- bare W(110), N atom (in C6H14N; bonded to 2 C, and to 2 W of the surface) of the adsorbed product of the step SiH3(NiPr2) → SiH3* + NiPr2*, coverage 0.88 per nm²: r2SCAN on r2SCAN+rVV10 geometries (remark: the product may have lower forms) Bader charge on N in the ground state -1.19 e, net Bader charge of the core-ionized nitrogen atom, core-hole charge included -1.17 e, Bader electrons gained by the adsorbate upon core-hole creation (overestimates the charge transfer) 0.58
- hexagonal GaN, complex of Ge replacing Ga and Al replacing Ga, net charge +1 e: r2SCAN Bader effective charge of an individual N atom at a distance of 1.1 Å from the defect center -1.78 e, Bader effective charge of an individual N atom at a distance of 2.1 Å from the defect center -1.81 e, ⟨q_Bader⟩ over 2 N atoms at 2.5 Å from the defect centre -1.61 e, ⟨q_Bader⟩ over 2 Ga atoms at 2.7 Å from the defect centre 1.62 e, ⟨q_Bader⟩ over 2 Ga atoms at 2.8 Å from the defect centre 1.62 e, ⟨q_Bader⟩ over 2 N atoms at 3.0 Å from the defect centre -1.81 e